Simulation summary

Rb2Pu2ZrS6 (C2/m) by r2SCAN+rVV10 shifted to the HSE06 gap -> long-wavelength limit of the optical refractive index n_∞ 2.26, high-frequency relative permittivity 5.13, optical constant n at 589 nm 2.48, Δn (long-wavelength limit) 0.323, optical anisotropy Δn (589 nm) 0.538, photon energy at which the direct absorption coefficient reaches 1 μm⁻¹ 2.31 eV
Sr3PbF8 (I4/mmm) by r2SCAN shifted to the HSE06 gap + SOC -> long-wavelength limit of the optical refractive index n_∞ 1.57, high-frequency relative permittivity 2.46, optical constant n at 589 nm 1.58, Δn (long-wavelength limit) 0.000, optical anisotropy Δn (589 nm) 0.000, Abbe value 53
SeOF (P1) by r2SCAN+rVV10 shifted to the HSE06 gap -> long-wavelength limit of the optical refractive index n_∞ 2.08, high-frequency relative permittivity 4.34, optical constant n at 589 nm 2.19, Δn (long-wavelength limit) 0.280, optical anisotropy Δn (589 nm) 0.403, Abbe value 13
LiScO2 (lithium scandium oxide) (I41/amd) by r2SCAN shifted to the HSE06 gap -> long-wavelength limit of the optical refractive index n_∞ 1.90, high-frequency relative permittivity 3.62, optical constant n at 589 nm 1.93, Δn (long-wavelength limit) 0.008, optical anisotropy Δn (589 nm) 0.007, Abbe value 43
2H-NaTaS2 by r2SCAN shifted to the HSE06 gap -> long-wavelength limit of the optical refractive index n_∞ 3.13, high-frequency relative permittivity 9.80, optical constant n at 589 nm 4.28, Δn (long-wavelength limit) 0.742, optical anisotropy Δn (589 nm) 1.916, photon energy at which the direct absorption coefficient reaches 1 μm⁻¹ 1.93 eV
In2Ti6Si2O(PO4)12 (R-3) by r2SCAN shifted to the HSE06 gap -> long-wavelength limit of the optical refractive index n_∞ 1.74, high-frequency relative permittivity 3.03, optical constant n at 589 nm 1.78, Δn (long-wavelength limit) 0.011, optical anisotropy Δn (589 nm) 0.015, Abbe value 28
SrCaCdP2 (Cmc21) by r2SCAN+rVV10 shifted to the HSE06 gap -> long-wavelength limit of the optical refractive index n_∞ 2.87, high-frequency relative permittivity 8.23, optical constant n at 589 nm 3.35, Δn (long-wavelength limit) 0.070, optical anisotropy Δn (589 nm) 0.163, photon energy at which the direct absorption coefficient reaches 1 μm⁻¹ 1.98 eV
Sr2GaRhO5 (Cmc21) by r2SCAN shifted to the HSE06 gap -> long-wavelength limit of the optical refractive index n_∞ 2.13, high-frequency relative permittivity 4.53, optical constant n at 589 nm 2.21, Δn (long-wavelength limit) 0.197, optical anisotropy Δn (589 nm) 0.246, Abbe value 17